Q: What does r2SCAN ΔSCF on r2SCAN+rVV10 geometries give for a Hf atom (bonded to 4 O, and to F of the surface) of intact adsorbed Hf(OMe)4 on β-Si₃N₄ (0001) covered by 6.0 F and 6.0 NH per square nanometre (coverage = 0.67/nm2) (remark: not checked against measurements; at best metastable, as a reacted form is lower; less sure for a transition metal in a compound)?
A: The Hf 4f7/2 chemical shift referenced to Hf bonded to 4 O in gaseous hafnium(IV) methoxide is -0.14 eV, the initial-state part of the Hf 4f7/2 shift (relative to Hf bonded to 4 O in gaseous Hf(OMe)4) is 0.64 eV and the final-state (screening) part of the Hf 4f7/2 shift (relative to Hf bonded to 4 O in gaseous Hf(OMe)4) is -0.78 eV.

Q: What does PBEsol on r2SCAN geometries give for an Pd atom occupying an Ti site in amorphous Ru₅₀Ti₅₀ (mean value over the sites sampled) (remark: not checked against measurements; a learned potential made the glass; only 1 site gave a value; sites were chosen for an easy hop of the host's atom)?
A: The binding energy to a neighboring Ti vacancy (positive = attractive) is 0.06 eV and the migration barrier into a neighboring Ti vacancy is 1.02 eV.

Q: What does r2SCAN ΔSCF on r2SCAN+rVV10 geometries give for a surface F atom (bonded to Al; level with the adsorbate-free surface's top heavy atom; one of 2 alike) beside reacted SiH2Cl2 (split into ClH2Si (on Al and F) and Cl (on Al)) on (0001)-oriented AlN with three-quarters of a monolayer of fluorine atoms, referenced to the topmost aluminum layer (coverage = 1.00/nm2) (remark: its lab check passed, but had no case like this; the slab has an unscreened polarization field; the slab's own field lowers the top's lines by roughly 0.55 eV against the substrate's; other products may be lower)?
A: The F 1s binding energy (referenced to the vacuum level of the adsorbate-free surface, calibrated to one measured line) is 690.15 eV.

Q: What does rev-vdW-DF2 give for the band of the antisymmetric Hf-O stretch of OH bonded to two Hf (4 modes per cell) on aminated monoclinic HfO2(001), with 3.8 bridging NH2 and 3.8 bridging OH per nm² (1.1 nm² cell) (remark: such values missed their lab check in r2SCAN+rVV10; less sure, as it couples to atoms that were held)?
A: The ω_harm (intensity-weighted mean) is 513 cm^-1.

Task: estimate the r2SCAN+rVV10 result for cadmium-doped zinc blende ZnS, 4.17 at.% on the cation sublattice (zero pressure, one Zn₄₆Cd₂S₄₈ SQS) (remark: the same calculation in HSE06 missed its lab check).
Answer: calculated bandgap (counting any defect levels) 2.63 eV

Q: What does RPBE//rev-vdW-DF2 give for the COOH adsorbate on the Ir(111) slab with a pre-existing adlayer of 1.9 Cp rings/nm² (slab cell with a surface area of 1.61 nm²) (remark: the same calculation in rev-vdW-DF2 missed its lab check on clean surfaces; the layer has a lower arrangement that the search missed)?
A: The formation energy w.r.t. H₂O(g) + CH₄(g) + H₂(g) is 2.02 eV.

Task: estimate the r2SCAN+rVV10 result for acetic acid adsorbed on fluorinated rutile GeO2(110), with 5.6 terminal F and 5.6 bridging F per nm² (associative (non-dissociative) adsorption at 0.93 nm⁻²) (remark: not checked against measurements; depends on the slab's thickness; at best metastable, as a reacted form is lower in r2SCAN+rVV10).
Answer: adsorption energy (negative if bound) -0.50 eV

Q: What does rev-vdW-DF2//r2SCAN+rVV10 give for the ligand transfer F* + SOCl2 → Cl* + SOFCl, which hands Cl to a top Al atom (originally bonded to 4 F and 2 O) on AlOF (amorphous) (1.39 nm² slab cell) (remark: r2SCAN+rVV10 missed its lab check on barriers; a higher saddle may lie on the way; a lower path may exist; one site of one small amorphous model; the barrier may be largely the molecule's release from another site; the starting site has a lower form)?
A: The energy barrier from the adsorbed state is 1.26 eV, the relative energy of the transition state, with the separated reactants as zero is 0.53 eV and the reverse reaction barrier with an intermediate as the initial state is 0.03 eV.